First-principles data

PBEsol (partly with r²SCAN force constants) + T-matrix and Boltzmann transport predicts that a tellurium dopant on a carbon site in 3C-silicon carbide (F-43m, cubic) (defects of charge +2, ignoring scattering from mobile carriers) (remark: the same calculation in r2SCAN missed its lab check on dopants that give free carriers; the defect's scattering is probably a little low; may not be converged in the phonon mesh; rough, as it's largely extrapolated to long waves) has a lattice thermal conductivity at 300 K (1e21 defects/cm³) of 49.7 W/(m K).
r²SCAN+rVV10 gives a shorted capacitor of polar (Pca21) Hf0.5Zr0.5O2 (001) between Ti-ended TiN(111) electrodes (10 cation planes thick, ordered alloy, rock-salt TiN strained to fit the film, abrupt single-domain model, polarization counted from cubic fluorite) (remark: not checked against measurements) a lower principal strain of the electrode to fit the film (positive if tensile) of 1.2 % and a higher principal strain of the electrode to fit the film (positive if tensile) of 1.4 %.
LAK on r²SCAN geometries gives an O atom (bonded to 4 In at 2.05 to 2.44 Å) in amorphous ternary oxide containing indium and zinc in a mole ratio of 2 to 1 (defect-free quenched configuration #2) (remark: such values missed their lab check; a learned potential made the glass) a quadrupole coupling C_Q of ¹⁷O of 1.19 MHz.
B3LYP-D4/C-PCM gives Ge–Si bond oxidation in Ge(SiH3)(OH)2-SiH3 (SiGe cluster model) by aqueous H2O2 (3 additional explicit water molecules, 1 M etchant, stepwise oxidation) (remark: this method missed its lab check; ωB97M-V's barriers for Ge and SiGe are far above those from measured etch rates) a Gibbs energy rise at 25 °C (between the two points that set ωB97M-V's barrier) of 81.4 kJ/mol.
r²SCAN-D4/SMD//B3LYP-D4 with no outer waters gives the aqueous conversion of [Ti(C2O4)(OH)3(H2O)]⁻ (distorted octahedral, singlet, ligand bound by 2 carboxyl O) to [Ti(C2O4)(OH)3]⁻ (trigonal bipyramidal, singlet, ligand bound by 2 carboxyl O) (balanced by liquid water; ligand, in any protonation state: oxalate) (remark: not checked against measurements) a standard Gibbs energy change at 25 °C of 5.4 kJ/mol.
B2GP-PLYP-D3(BJ)//ωB97X-D3(BJ) predicts that the gas-phase dissociative electron attachment e⁻ + SiBr(NMe2)3 → SiBr(NMe2)2 + NMe2⁻ (remark: not checked against measurements) has a thermochemical threshold energy at 0 K of 3.68 eV.
ωB97X-D3(BJ) predicts that the gas-phase ligand-exchange reaction SiBr4 + AlH3 → SiHBr3 + AlH2Br has a Si-H distance (new bond in the first product) of 1.47 Å, a Si-H Mayer bond order (new bond in the first product) of 0.94, a Hirshfeld charge on the Si in the first product of 0.28 e, a Al-Br distance (new bond in the second product) of 2.25 Å, a Al-Br Mayer bond order (new bond in the second product) of 1.18 and a Hirshfeld charge on the Al in the second product of 0.49 e.
B2GP-PLYP-D3(BJ)//ωB97X-D3(BJ) gives O-atom loss on electron ionization of gaseous IrOF (products: IrF⁺ + O + 2 e⁻) (remark: not checked against measurements; includes a large, rough spin-orbit shift) a thermochemical threshold energy at 0 K of 15.59 eV.
scalar-relativistic ωB97M-V gives an isolated pair of neutral Cr and Kr atoms (lowest electronic state found, head-on collision, by centre-of-mass energy) (remark: not checked against measurements) a distance of closest approach (at 1 eV) of 2.281 Å, a distance of closest approach (at 3 eV) of 1.954 Å, a distance of closest approach (at 10 eV) of 1.635 Å, a distance of closest approach (at 30 eV) of 1.350 Å, a distance of closest approach (at 100 eV) of 1.051 Å and a distance of closest approach (at 300 eV) of 0.806 Å.
r2SCAN predicts that an O atom (bonded to 1 In, 1 Ga and 1 Zn; 2.67 Å from the defect) at an O vacancy holding one H (charge +1; as H on metal; the missing O was bonded to 1 In, 2 Ga and 1 Zn; nearest metals Ga at 1.7 Å, In at 2.5 Å, Ga at 2.6 Å, Zn at 2.7 Å and Ga at 3.4 Å) in low-density amorphous structure of InGaZnO4 at 5.53 grams per cubic centimetre (remark: such values missed their lab check; a learned potential made the glass) has a quadrupole coupling C_Q of ¹⁷O of 5.10 MHz and a field-gradient asymmetry η of 0.28.
LAK gives La on Si's site in a stack of amorphous SiO2 between TaN(001) electrodes with 4.0 more O per nm² (3.7 Å from the electrode's outer plane at interface 1, in the amorphous SiO2, at a site bonded to 4 O, 8.0×10¹³ per cm²) (remark: one site in one model; includes another atom's leaving its site) a number of Bader electrons that the electrode gains from the defect of -0.39 and a Bader charge of the La atom of 2.28 e.
r²SCAN-D4/SMD//B3LYP-D4 with no outer waters predicts that the reaction of [WO2(OH)2(H2O)2] with C3H4O4 in water to give [WO2(C3H3O4)(OH)(H2O)] and 2 H2O (ligand, in any protonation state: malonate) (remark: not checked against measurements, and ωB97M-V/SMD's mean absolute error on binding constants is 8.1 log units) has a log10 of the equilibrium constant at 25 °C of 1.4.
HSE06-D3(BJ)//r²SCAN+rVV10 predicts that the reaction Hf(NMe2)4 → Hf(NMe2)3* + NMe2* (Hf(NMe2)4 = tetrakis(dimethylamido)hafnium) on a-HfO2 with an OH site density of 6.7 sites/nm² (lateral cell area: 1.19 nm²) (remark: r2SCAN+rVV10 missed its lab check on barriers; one patch of a glass that a learned potential made) has a transition-state energy (relative to the separated reactants) of -2.24 eV.
r²SCAN with a full core hole gives an O atom (neighbours Ga at 1.94 Å (which has 5 O), Ga at 2.01 Å (5 O), Ga at 2.04 Å (6 O), Ga at 2.04 Å (5 O)) in non-crystalline Ga2O3 (quenched, defect-free, sample ID 4, 1 eV broadening applied, energy calibrant: measured ZnO peak) (remark: not checked against measurements; a learned potential made the glass) a peak cross-section of the O K-edge absorption (1st of 2 peaks) of 1.24 Mb and a peak cross-section of the O K-edge absorption (2nd of 2 peaks) of 1.27 Mb.
harmonic transition-state theory on rev-vdW-DF2 gives the carbon-depositing step CCHCH2CC* → CCH2CHC* + C* on the (111) face of iridium (remark: this method missed its lab check on barriers) a log10 of the forward rate constant in s⁻¹ (200 °C) of 0.2, a log10 of the forward rate constant in s⁻¹ (300 °C) of 2.4, a log10 of the forward rate constant in s⁻¹ (400 °C) of 3.9 and a log10 of the backward rate constant in s⁻¹ (300 °C, per site at unit coverages) of -0.1.
r²SCAN+rVV10 predicts that Zn-for-B substitution in a suspended h-BN monolayer (remark: the conduction band edge is a weakly bound state; such values missed their lab check) has a transition level below conduction band (+1/0) of 5.64 eV and a transition level below conduction band (0/-1) of 3.64 eV.